DFT results

compound; case; functional; remark; result
hydroxylated anatase TiO2(001), with 4.7 terminal OH per nm²; "surface Ti atom (bonded to 5 O, and to S of the adsorbate; 1.6 Å below the adsorbate-free surface's top heavy atom) beside intact adsorbed EtSH, coverage 0.78 per nm²"; PBEsol ΔSCF on r2SCAN+rVV10 geometries; "its lab check passed, but had no case like this; the real surface's full reconstruction is left out; less sure for a transition metal in a compound"; Ti 2p3/2 relative binding energy (substrate line set to zero) -0.17 eV
bare, unpassivated (100) TiN; "surface Ti atom (bonded to 5 N, and to Si of the adsorbate; 0.1 Å below the adsorbate-free surface's top heavy atom) beside reacted Si(nPr)Cl3 (split into C3H7Cl2Si (on Ti) and Cl (on Ti)), θ = 0.86 nm⁻²"; PBEsol ΔSCF on r2SCAN+rVV10 geometries; "its lab check passed, but had no case like this; other products may be lower"; Ti 2p3/2 relative binding energy (substrate line set to zero) -0.07 eV
clean NiSi(010) slab (Miller indices referred to the Pnma cell with b shortest); Ti atom (bonded to 4 Cl, and to Si of the surface) of intact adsorbed TiCl4, θ = 0.89 nm⁻²; PBEsol ΔSCF on r2SCAN+rVV10 geometries; "not checked against measurements; the thin slab distorts; the surface is metastable, as it has a lower form; may be in another magnetic state; at best metastable, as a reacted form is lower; less sure for a transition metal in a compound"; work-function-corrected Ti 2p3/2 binding energy shift vs. Ti with 4 bonded Cl neighbours in TiCl4 vapour (Φ of the adsorbate-free surface added) -5.55 eV
bare C54-TiSi2(001); "surface Ti atom (bonded to 8 Si, and to S of the adsorbate; level with the adsorbate-free surface's top heavy atom) beside intact adsorbed H2S, coverage 0.64 per nm²"; RPBE ΔSCF on r2SCAN+rVV10 geometries; "its lab check passed, but had no case like this; the thin slab distorts; the surface is metastable, as it has a lower form; at best metastable, as a reacted form is lower"; Ti 2p3/2 relative binding energy (substrate line set to zero) 0.46 eV
bare, unpassivated (110) RuAl; Ti atom (bonded to 4 Br, and to Ru of the surface) of intact adsorbed TiBr4, θ = 1.00 nm⁻²; PBEsol ΔSCF on r2SCAN+rVV10 geometries; "not checked against measurements; partly dissociated, with a bond stretched by over 18%; at best metastable, as a reacted form is lower; less sure for a transition metal in a compound"; work-function-corrected Ti 2p3/2 binding energy shift vs. Ti with 4 bonded Br neighbours in TiBr4 vapour (Φ of the adsorbate-free surface added) -4.40 eV
pristine ruthenium (0001) substrate; "Ti atom (in I3Ti; bonded to 3 I, and to 3 Ru of the surface) of reacted TiI4 (split into I3Ti (on Ru) and I (on Ru)), θ = 0.99 nm⁻²"; r2SCAN ΔSCF on r2SCAN+rVV10 geometries; "not checked against measurements; other products may be lower; less sure for a transition metal in a compound"; "core-level Ti 2p3/2 binding-energy shift (relative to Ti bonded to 4 I in gaseous titanium tetraiodide, after adding the adsorbate-free surface's work function) -3.98 eV; initial-state part of the Ti 2p3/2 shift (relative to Ti bonded to 4 I in gaseous titanium tetraiodide, after adding the adsorbate-free surface's work function) -1.44 eV; final-state (screening) part of the Ti 2p3/2 shift (relative to Ti bonded to 4 I in gaseous titanium tetraiodide, after adding the adsorbate-free surface's work function) -2.54 eV"
bare (100)-oriented silicon surface with asymmetric dimers in a primitive (2×2) pattern; "Ti atom (in I3Ti; bonded to 3 I, and to 3 Si of the surface) of reacted TiI4 (split into I3Ti (on Si) and I (on Si)), θ = 0.85 nm⁻²"; HSE06 ΔSCF on r2SCAN+rVV10 geometries; "not checked against measurements; other products may be lower; less sure, as electrons probably drifted into a level that the hole pulls down; less sure for a transition metal in a compound"; core-level Ti 2p3/2 binding-energy shift (relative to Ti bonded to 4 I in gaseous titanium tetraiodide) -3.19 eV